Calculated properties

Y3SeS2 (P-3m1) was studied in r2SCAN, where its PDOS(EF) of yttrium 4d orbitals per eV per atom of Y equals 0.79, its PDOS(EF) of selenium 4p orbitals per eV per atom of Se equals 0.077 and its PDOS(EF) of sulfur 3p orbitals per eV per atom of S equals 0.077.
Ir2CeP2 (P4/nmm) was studied in r2SCAN, where its PDOS(EF) of cerium 5d orbitals per eV per atom of Ce equals 0.13, its PDOS(EF) of cerium 4f orbitals per eV per atom of Ce equals 1.79, its PDOS(EF) of iridium 5d orbitals per eV per atom of Ir equals 0.18 and its PDOS(EF) of phosphorus 3p orbitals per eV per atom of P equals 0.096.
KAsSeO6 (P312) was studied in r2SCAN shifted to the HSE06 gap, where its no(589 nm) equals 1.81 and its refractive index at 589 nm for light polarized along c equals 1.72.
Within r2SCAN+U, Sr2NiFeO6 (Fm-3m) is found to have a perceptual lightness L* of 56, a colour parameter a* of -3, a CIE b* of -7 and a chroma (C*ab) of 8.
Sc5As2P2 (Cmce) was studied in r2SCAN, where its principal EFG component Vzz at the As site equals -3.96 ×10²¹ V/m², its quadrupole asymmetry parameter for arsenic equals 0.57, its As quadrupolar coupling constant CQ (absolute value) equals 29.8 MHz, its highest-frequency As NQR line equals 15.7 MHz, its principal EFG component Vzz at the P site equals 1.03 ×10²¹ V/m² and its quadrupole asymmetry parameter for phosphorus equals 0.10.
ScAg2Cl5 (Cmcm) was studied in r2SCAN+rVV10, where its effective hole mass along the crystallographic c axis equals 1.7 m0, its hole effective mass along [100] equals 3.3 m0 and its hole mass along the b-axis equals 29 m0.
C12H9Br2NO2S (P-1) was studied in r2SCAN+rVV10, where its E_form equals -0.10 eV atom⁻¹.
Within r2SCAN, Pd2MgAs (Pnma) is found to have a PDOS(EF) of palladium 4d orbitals per eV per atom of Pd of 0.21, a PDOS(EF) of arsenic 4s orbitals per eV per atom of As of 0.026 and a PDOS(EF) of arsenic 4p orbitals per eV per atom of As of 0.38.
Within r2SCAN, AlPdTa (I4mm) is found to have an incompressibility of 190 GPa.
GeSi7 (P-43m) was studied in r2SCAN, where its cell volume per atom equals 20.4 Å³/atom.
TlNaRb2Cl4 (P2/m) was studied in HSE06, where its theoretical band gap equals 4.70 eV.
MoCrSr2O6 (C2/m) was studied in r2SCAN+U shifted to the HSE06 gap, where its principal index of refraction at λ = 589 nm with vibration direction 3° from c equals 2.47, its index of refraction for b-polarized light (589 nm) equals 2.48 and its refractive index n for 589 nm light polarised nearly normal to the b–c plane equals 2.82.